compound & symmetry & functional & remark & Seebeck coefficient Sa of the undoped material at 300 K [uV/K] & Seebeck coefficient Sa of the undoped material at 600 K [uV/K] & Seebeck coefficient Sa of the undoped material at 900 K [uV/K] & thermopower S (undoped, c direction, 300 K) [uV/K] & thermopower S (undoped, c direction, 600 K) [uV/K] & thermopower S (undoped, c direction, 900 K) [uV/K] \\
\hline
ordered Bi2Te1.5Se1.5 & #160 & r²SCAN with spin–orbit coupling & The undoped crystal's own electrons and holes change the coefficient by 10 μV/K or more up to 10¹⁹ per cm³ at 300 K, up to 10²⁰ at 600 K and up to 10²⁰ at 900 K, and the second set's often at heavier doping and lower temperature too. Those values hang on the gap, and on giving electrons and holes the same relaxation time. r2SCAN usually makes a gap too narrow. HSE06 gives these bands a gap of 0.17 eV & 35 & 2 & -26 & 346 & 312 & 263 \\